LiRaF3 (P4/nmm) / HSE / calculated least direct gap 8.53 eV / density 6.36 g/cm³ / energy above competing phases 94 meV/atom
CaBrCl (Pca21) / r²SCAN+rVV10 / calculated least direct gap 5.14 eV
As3 Ge5 K1 P4 (Pmc2_1) / r²SCAN+rVV10 / calculated least direct gap 1.77 eV
Cl1 I1 Pb2 S1 (Pnma) / r²SCAN+rVV10 / calculated least direct gap 2.54 eV
Ca1 H1 N1 (Pmmn) / HSE / calculated least direct gap 2.81 eV
cesium gallium fluoride (Cs3GaF6) (I4/m) / HSE / calculated least direct gap 8.36 eV
scandium indium selenide (ScInSe2) (R-3m) / HSE / calculated least direct gap 1.45 eV
scandium copper zinc phosphide (ScCuZnP2) (P3m1) / HSE / calculated least direct gap 1.09 eV